Simulation summary

formula  space group  case  theory  result
Zr₃Sn  Cmcm, no. 63  -  DFT-r2SCAN  orbital-resolved DOS at EF for Zr 4d (eV⁻¹ per Zr atom) 0.80; orbital-resolved DOS at EF for Sn 5s (eV⁻¹ per Sn atom) 0.021; orbital-resolved DOS at EF for Sn 5p (eV⁻¹ per Sn atom) 0.14
CaYCuTeS2  Cmcm  -  DFT-r2SCAN  dE_g/dP 17.6 meV/GPa; computed V(dE_g/dV) -0.77 eV; computed slope of the minimum direct gap vs. ln(V/V0) -0.77 eV; bulk modulus of elasticity 44.0 GPa
CoIr₆Zn  C2/m, no. 12  -  DFT-r2SCAN  average Bader charge of Co 0.59 e; average Bader charge of Ir -0.21 e; average Bader charge of Zn 0.67 e
Ba₄Ag₅Au₂  P2/m, no. 10  -  DFT-r2SCAN  (ρλ)_max (worst transport axis) 101 ×10⁻¹⁶ Ω m²
GdFe4Al8  I4/mmm  -  DFT-r2SCAN  orbital-resolved DOS at EF for Gd 5d (eV⁻¹ per Gd atom) 0.56; orbital-resolved DOS at EF for Gd 4f (eV⁻¹ per Gd atom) 0.024; orbital-resolved DOS at EF for Fe 3d (eV⁻¹ per Fe atom) 0.85; orbital-resolved DOS at EF for Al 3p (eV⁻¹ per Al atom) 0.18
Sc₅SiTe₄  I4/m, no. 87  -  DFT-r2SCAN  volume magnetization μ0M 0.034 T; spin polarisation at the Fermi level -7 %
C₁₆H₁₈CdN₁₂O₂S₂  P1̄, no. 2  -  r2SCAN+rVV10  atomic volume 10 Å³/atom
Mn₅Ir  C2/m, no. 12  -  DFT-r2SCAN  orbital-resolved DOS at EF for Mn 3d (eV⁻¹ per Mn atom) 0.49; orbital-resolved DOS at EF for Ir 5d (eV⁻¹ per Ir atom) 0.22
LaRhTe  P3m1  -  DFT-r2SCAN  per-atom electron population of the occupied Te(5s) states 1.6; occupied Te 5s band centre relative to EF -12.42 eV; per-atom electron population of the occupied Te(5p) states 4.2; occupied Te 5p band centre relative to EF -4.34 eV
TaIr₂Ge₂  Pnnm, no. 58  Mössbauer signal from 193Ir nuclei  DFT-r2SCAN  average isomer shift relative to Ir metal -0.01 mm/s
Rb3IrF7  Cm  -  DFT-r2SCAN  Ir magnetic moment 0.51 μ_B
La₂Ni  Cmcm, no. 63  -  DFT-r2SCAN  average Bader charge of La 0.80 e; average Bader charge of Ni -1.61 e
BaMnSb₂  I4/mmm, no. 139  -  r2SCAN+rVV10  stiffness matrix element C11 88.7 GPa; stiffness matrix element C12 20.6 GPa; stiffness matrix element C13 26.0 GPa; stiffness matrix element C33 62.8 GPa; stiffness matrix element C44 29.8 GPa; stiffness matrix element C66 37.9 GPa
Ti₃Pd₁₂Al  P4/mmm, no. 123  -  DFT-r2SCAN  average Bader charge of Ti 1.59 e; average Bader charge of Pd -0.53 e; average Bader charge of Al 1.64 e
KBe2B2O4(BO3)  Pmn21  -  DFT-HSE06  computed band gap Eg 6.7 eV
YbCr₂Si₂  I4/mmm, no. 139  -  DFT-r2SCAN  per-atom electron population of the occupied Yb(5d) states 2.1; occupied Yb 5d band centre relative to EF -3.48 eV; per-atom electron population of the occupied Yb(4f) states 13.6; occupied Yb 4f band centre relative to EF -0.68 eV; per-atom electron population of the occupied Cr(3d) states 5.0; occupied Cr 3d band centre relative to EF -1.98 eV
BaSrGdSbO6  P-1  -  DFT-r2SCAN  magnetic moment 0.0 μB/atom
La₆CoIn₂  C2/m, no. 12  -  DFT-r2SCAN  (ρλ)_max (worst transport axis) 28.2 ×10⁻¹⁶ Ω m²
Ac2HfN2Se2  I4/mmm  -  r2SCAN+SOC  hole-band spin splitting 0.00 meV; VB spin-splitting coefficient α 0.00 eV Å; CB spin splitting 0.00 meV; spin-splitting coefficient αCB 0.00 eV Å
YbAgF₄  I4/mcm, no. 140  -  DFT-r2SCAN  E(VB) − E(VB−1) in the spin channel of the valence-band maximum 0.00 eV
EuSc₃(BO₃)₄  C2/c, no. 15  -  DFT-r2SCAN  ΔHf -3.2 eV atom⁻¹
ordered K₀.₅Na₀.₅FeBr₃  C2/c, no. 15  -  r2SCAN+U+rVV10  computed band gap Eg 2.9 eV
SrPdGe  I4₁md, no. 109  -  DFT-r2SCAN  absorption cross section per unit volume of a small sphere in water from 400 to 700 nm 23 μm²/μm³; absorption cross section per unit volume of a small sphere in water from 700 to 1350 nm 8.1 μm²/μm³
Cs₃NaMn₂I₉  P3̄m1, no. 164  -  r2SCAN+U+rVV10  mean Bader basin volume V_Bader of Cs 40.9 Å3; mean Bader basin volume V_Bader of Na 9.3 Å3; mean Bader basin volume V_Bader of Mn 13.1 Å3; mean Bader basin volume V_Bader of I 49.0 Å3
Ta₅N₆  P6₃/mcm, no. 193  -  DFT-r2SCAN  (ρλ)_max (worst transport axis) 21.6 ×10⁻¹⁶ Ω m²
Hf₂Rh₃Pd₃  Pmmm, no. 47  -  DFT-r2SCAN  orbital-resolved DOS at EF for Hf 5d (eV⁻¹ per Hf atom) 0.31; orbital-resolved DOS at EF for Rh 4d (eV⁻¹ per Rh atom) 1.06; orbital-resolved DOS at EF for Pd 4d (eV⁻¹ per Pd atom) 0.52
Mg2HfNb3N6  C2/m  -  DFT-r2SCAN  (ρλ)_max (worst transport axis) 35.9 ×10⁻¹⁶ Ω m²
Y₄RhGa₁₂  Im3̄m, no. 229  -  DFT-r2SCAN  imaginary dielectric function ε2 (interband only) at 0.5 eV 101; imaginary dielectric function ε2 (interband only) at 0.75 eV 70; imaginary dielectric function ε2 (interband only) at 1 eV 36; imaginary dielectric function ε2 (interband only) at 1.25 eV 42; imaginary dielectric function ε2 (interband only) at 1.5 eV 37; imaginary dielectric function ε2 (interband only) at 2 eV 23
Na₅FeO₄  Pbca, no. 61  -  r2SCAN+U shifted to the HSE06 gap  index of refraction along a at a wavelength of 589 nm 1.74; refractive index along the b axis at 589 nm 1.72; refractive index nc at 589 nm 1.75
weissbergite (TlSbS2)  P-1  -  r2SCAN+rVV10  hole mass along an axis tilted 10° from [111̄] 0.41 m₀; m* of holes at 26° from the normal to (100) 0.53 m₀; hole effective mass at 13° from the normal to the ac plane 1.3 m₀
C₁₅H₁₅ClN₄O₄  P1̄, no. 2  -  r2SCAN+rVV10  average Bader charge of C 0.26 e; average Bader charge of H 0.12 e; average Bader charge of O -0.87 e; average Bader charge of N -0.51 e; average Bader charge of Cl -0.21 e
BaIn4Te7  Pmn21  -  r2SCAN+rVV10  electric field gradient Vzz at Ba -4.10 ×10²¹ V/m²; ηQ(Ba) 0.00; absolute value of the nuclear quadrupole coupling constant of barium 23.4 MHz; highest Ba NQR frequency 11.7 MHz